With HSE06, we obtain for O-site N with added H close to the a-Al₂O₃/a-InGaZnO₄ interface (2.7 Å into the amorphous InGaZnO4 from interface 2) (remark: one site in one model; its depth differs with its charge) a total spin magnetic moment (q = +4) of 2 μ_B and a peak single-atom spin from Hirshfeld population analysis, on N, in the +4 charge state of 0.95 μ_B.
With HSE06, we obtain for Sn on W's site beside a vacancy of S in free-standing monolayer 2H-WS2 (remark: the spin is unsure; may be a broken-symmetry spin state; such sites, shapes and spins missed their lab check) a M_tot (spin only, q = 0) of 0.0 μ_B.
With HSE06, we obtain for isolated hafnium adatom on an unsupported 2H-MoTe₂ monolayer (remark: the same atoms are lower as another defect; the spin is unsure; such sites, shapes and spins missed their lab check) a M_tot (spin only, q = 0) of 4 μ_B.
With HSE06, we obtain for a near-interface Ga dangling bond with three N back-bonds at Si₃N₄ on both polar faces of GaN (0.6 Å into the GaN from interface 1, the Ga face, (0001), of GaN against Si3N4) (remark: one site in one model) a total spin magnetic moment (q = 0) of 1 μ_B, a nearest-neighbour distance of the Ga atom (Ga–N), q = 0 of 1.98 Å, an IAO charge on the gallium atom (q = 0) of 0.54 e and a peak single-atom spin from Hirshfeld population analysis, on Ga, in the 0 charge state of 0.47 μ_B.
Calculations on a vacant O site near the interface of the Hf₀.₅Zr₀.₅O₂/SiO₂ stack on the (001) face of Si (0.9 Å into the amorphous Hf0.5Zr0.5O2 from interface 3, the second interface of SiO2 with Hf0.5Zr0.5O2, at a site bonded to 1 Si + 2 Zr) with HSE06 (remark: one site in one model) yield a total spin magnetic moment (q = +1) of 1 μ_B, a shortest Si-Zr distance across the vacancy in charge state +1 of 3.46 Å and a peak single-atom spin from Hirshfeld population analysis, on Si, in the +1 charge state of 0.52 μ_B.
With r2SCAN+rVV10, we obtain for an isolated N₂ molecule on defect-free, free-standing hexagonal bilayer SiO₂ (in its physisorption well) a net spin magnetisation of 0.00 μ_B.
Calculations on H_i point defect near the interface of a-Al₂O₃ on a-InGa₃Zn₂O₈ (1.5 Å into the amorphous InGa3Zn2O8 from interface 2, bonded to 1 O at charge +1, bonded to 1 Al + 1 Zn at charge -1) with HSE06 (remark: one site in one model) yield a total spin magnetic moment (q = -1) of 0.00 μ_B, a nearest-neighbour distance of the H atom (H–Al), q = -1 of 1.696 Å and an IAO charge on the hydrogen atom (q = -1) of -0.40 e.
Calculations on an O vacancy close to the SiO₂/GaN interface for the two polar orientations of GaN (2.5 Å into the amorphous SiO2 from interface 1, the Ga face, (0001), of GaN against SiO2, at a site bonded to 2 Si) with HSE06 (remark: one site in one model) yield a total spin magnetic moment (q = 0) of 0.00 μ_B and a nearest Si–Si spacing across the vacancy for q = 0 of 2.37 Å.
With HSE06, we obtain for interstitial C near the interface of SiO2 on 4H-SiC(1-100) (0.1 Å into the amorphous SiO2 from interface 1, bonded to 1 C + 1 O + 1 Si at charge +2, bonded to 1 C + 3 Si at charge -2) (remark: one site in one model) a total spin magnetic moment (q = -2) of 0.00 μ_B, a shortest bond distance from the C atom, to a neighboring C, charge state -2 of 1.532 Å and an IAO charge on the carbon atom (q = -2) of -0.97 e.
Calculations on a Si dangling bond (backed by one Ge, one O and one Si) with added O near the interface of HfO2/SiO2 on Si0.75Ge0.25(001) strained to Si (0.6 Å into the Si0.75Ge0.25 from interface 1, the upper (001) face of Si0.75Ge0.25 against SiO2) with HSE06 (remark: one site in one model) yield a total spin magnetic moment (q = 0) of 1 μ_B, a nearest-neighbour distance of the O atom (O–Si), q = 0 of 1.544 Å, an IAO charge on the oxygen atom (q = 0) of -0.91 e and a peak single-atom spin from Hirshfeld population analysis, on O, in the 0 charge state of 0.16 μ_B.
Calculations on V_O with 2 added H near the a-HfO₂/a-InGaZn₄O₇ interface (0.2 Å into the amorphous HfO2 from interface 1) with HSE06 (remark: one site in one model; the passivant doesn't stay bonded at the defect; the defect moves or rebonds away from this site) yield a total spin magnetic moment (q = +4) of 0.00 μ_B.
With HSE06, we obtain for a Ge vacancy near the interface of SiO2 on Si0.75Ge0.25(001) strained to Si (6.3 Å into the Si0.75Ge0.25 from interface 1, at a site bonded to 1 Ge + 3 Si) (remark: one site in one model) a total spin magnetic moment (q = -1) of 1 μ_B, a nearest Si–Si spacing across the vacancy for q = -1 of 2.78 Å and a peak single-atom spin from Hirshfeld population analysis, on Si, in the -1 charge state of 0.45 μ_B.
Calculations on an interstitial H atom near the interface of Al₂O₃ with GaN(0001) (3.7 Å into the amorphous Al2O3 from interface 1, the Ga face, (0001), of GaN against Al2O3, bonded to 1 O at charge +1, bonded to 2 Al at charge -1) with HSE06 (remark: one site in one model; its depth differs with its charge) yield a total spin magnetic moment (q = +1) of 0.00 μ_B, a nearest-neighbour distance of the H atom (H–O), q = +1 of 0.968 Å and an IAO charge on the hydrogen atom (q = +1) of 0.41 e.
With HSE06, we obtain for near-interfacial V_O defect with one H atom added, a-HfO₂ on a-In₂O₃ (2.0 Å into the amorphous HfO2 from interface 1) (remark: one site in one model) a total spin magnetic moment (q = +1) of 0.00 μ_B, a nearest-neighbour distance of the H atom (H–In), q = +1 of 1.872 Å and an IAO charge on the hydrogen atom (q = +1) of -0.24 e.
Calculations on interstitial hydrogen near the interface between amorphous HfO₂ and monolayer MoS₂ (5.9 Å into the amorphous HfO2 from interface 2, bonded to 1 O at charge +1, bonded to 2 Hf at charge -1) with HSE06+D3(BJ) (remark: one site in one model) yield a total spin magnetic moment (q = +1) of 0.00 μ_B, a nearest-neighbour distance of the H atom (H–O), q = +1 of 0.980 Å and an IAO charge on the hydrogen atom (q = +1) of 0.38 e.
Calculations on P on In's site in free-standing monolayer InSe with HSE06 (remark: such sites, shapes and spins missed their lab check) yield a M_tot (spin only, q = +2) of 0.0 μ_B, a nearest-neighbor distance of the P atom (to Se) in the +2 charge state of 2.27 Å, a net Bader charge of P in the +2 charge state of 0.21 e, a M_tot (spin only, q = +1) of 1 μ_B, a nearest-neighbor distance of the P atom (to Se) in the +1 charge state of 2.28 Å and a net Bader charge of P in the +1 charge state of 0.08 e.
Calculations on a Ge vacancy (V_Ge) near the interface of a coherent Si₀.₇₅Ge₀.₂₅ film on Si(001) (3.4 Å into the Si0.75Ge0.25 from interface 1, at a site bonded to 2 Ge + 2 Si) with HSE06 (remark: one site in one model) yield a total spin magnetic moment (q = -2) of 0.00 μ_B and a shortest Si-Ge distance across the vacancy in charge state -2 of 2.68 Å.
Calculations on interstitial H near the Si(001)/Si₃N₄ interface (8.5 Å into the Si from interface 1, bonded to 2 Si at charge +1, bonded to 1 Si at charge -1) with HSE06 (remark: one site in one model) yield a total spin magnetic moment (q = 0) of 1 μ_B, a nearest-neighbour distance of the H atom (H–Si), q = 0 of 1.605 Å, an IAO charge on the hydrogen atom (q = 0) of -0.11 e and a peak single-atom spin from Hirshfeld population analysis, on Si, in the 0 charge state of 0.22 μ_B.
With HSE06, we obtain for a V_O–2Cl complex near the a-SiO₂/a-InGaZnO₄ interface in model 2 (1.2 Å into the amorphous InGaZnO4 from interface 1) (remark: one site in one model) a total spin magnetic moment (q = +2) of 0.00 μ_B.
Calculations on the cross-layer O_SV_S complex in suspended monolayer 2H-MoS₂ with HSE06 (remark: such sites, shapes and spins missed their lab check) yield a M_tot (spin only, q = +1) of 1 μ_B, a nearest-neighbor distance of the O atom (to Mo) in the +1 charge state of 2.00 Å, a net Bader charge of O in the +1 charge state of -1.15 e, a M_tot (spin only, q = 0) of 0.0 μ_B, a nearest-neighbor distance of the O atom (to Mo) in the 0 charge state of 2.02 Å and a net Bader charge of O in the 0 charge state of -1.09 e.
Calculations on an O vacancy–N complex near the amorphous Al₂O₃/bixbyite In₂O₃(001) interface (4.7 Å into the bixbyite In2O3 from interface 1) with HSE06 (remark: one site in one model) yield a total spin magnetic moment (q = -1) of 0.00 μ_B, a nearest-neighbour distance of the N atom (N–In), q = -1 of 2.096 Å and an IAO charge on the nitrogen atom (q = -1) of -0.96 e.
Calculations on interstitial H near the interfaces of the Si(110)/SiO₂/HfO₂ stack (1.7 Å into the amorphous HfO2 from interface 3, the second interface of SiO2 with HfO2, bonded to 1 O at charge +1, bonded to 2 Hf at charge -1) with HSE06 (remark: one site in one model) yield a total spin magnetic moment (q = -1) of 0.00 μ_B, a nearest-neighbour distance of the H atom (H–Hf), q = -1 of 1.92 Å and an IAO charge on the hydrogen atom (q = -1) of -0.25 e.
With HSE06, we obtain for interstitial H near the interface of amorphous Al2O3 on amorphous In3GaZn2O8 (2.5 Å into the amorphous In3GaZn2O8 from interface 1, bonded to 1 O at charge +1, bonded to 1 O at charge -1) (remark: one site in one model) a total spin magnetic moment (q = +1) of 0.00 μ_B, a nearest-neighbour distance of the H atom (H–O), q = +1 of 0.962 Å and an IAO charge on the hydrogen atom (q = +1) of 0.39 e.
Calculations on N vacancy close to the Si(001)/Si₄O₅N₂ interface (0.6 Å into the Si from interface 1, at a site bonded to 3 Si) with HSE06 (remark: one site in one model) yield a total spin magnetic moment (q = +1) of 0.00 μ_B and a nearest Si–Si spacing across the vacancy for q = +1 of 2.37 Å.